Task: estimate the r2SCAN meta-GGA result for U2NiGe2 (C2/m).
Answer: maximum magnetic moment on an individual atom 1.69 μ_B, net magnetization 0.00 T and absolute value of the spin polarization at EF 0.00 %

Task: estimate the r2SCAN meta-GGA result for MgZnPtO4 (Imma).
Answer: lattice thermal conductivity κa at 300 K from r2SCAN BTE calculations 26.78 W/m-K, b-axis κl at T = 300 K obtained by solving the BTE with the r²SCAN functional 49.03 W/m-K, c-axis phonon thermal conductivity κph at T = 300 K (Boltzmann transport equation, r²SCAN meta-GGA) 28.88 W/m-K, phonon mean free path at which the normalized cumulative κL reaches 0.5 (BTE with r2SCAN, T = 300 K) 195.9 nm, isotopically pure average lattice thermal conductivity at 300 K (r2SCAN, BTE) 35.70 W/m-K and four-phonon scattering rate of heat-carrying phonons normalized to their total rate at 300 K (Boltzmann equation, r2SCAN functional) 6.0 %